Simulation summary

r2SCAN+rVV10 run on clean Co(0001), surface Co atom (bonded to H and 9 Co; level with the adsorbate-free surface's top heavy atom; one of 2 alike) beside reacted trisilylamine (split into H8NSi3 (on Co) and H (on Co)), coverage 1.19 per nm² (remark: other products may be lower) finished: Co–H bond length = 1.80 Å, shortest Co–Co bond length = 2.40 Å, longest Co–Co bond length = 2.48 Å